YScTaNbO8 in P2 | SevenNet-0 (machine-learned potential) (remark: doubtful: the cell and its end members may not have kept one structure) | enthalpy of mixing ΔH_mix from the P2 end members YScNb2O8 and YScTa2O8 -0.715 meV/atom